DFT results

When Sr2PbMnO6 (P21/c) is calculated with r²SCAN+U, the saturation magnetic polarisation Js is 0.27 T.
When Tl4Ce3PuSe8 (#166) is calculated with r²SCAN+rVV10, the saturation magnetic polarisation Js is 0.19 T.
When Fe2Co3Pt (P-1) is calculated with r2SCAN, the saturation magnetic polarisation Js is 1.90 T and the degree of spin polarisation at the Fermi energy is -59 %.
When Eu2CuTe4 (#115) is calculated with r²SCAN+rVV10, the saturation magnetic polarisation Js is 0.80 T and the degree of spin polarisation at the Fermi energy is 83 %.
When Cr(SO4)2Cl (#12) is calculated with r²SCAN+U+rVV10, the saturation magnetic polarisation Js is 0.048 T and the degree of spin polarisation at the Fermi energy is -28 %.
We ran r2SCAN on Mn4As3P (Pmm2) and found that its saturation magnetic polarisation Js is 1.25 T and its degree of spin polarisation at the Fermi energy is 8 %.
When MnAuI6 (#12) is calculated with r²SCAN+U+rVV10, the saturation magnetic polarisation Js is 0.15 T and the degree of spin polarisation at the Fermi energy is 77 %.
We ran r²SCAN+rVV10 on CsAgPuS3 (Cmcm) and found that its saturation magnetic polarisation Js is 0.29 T.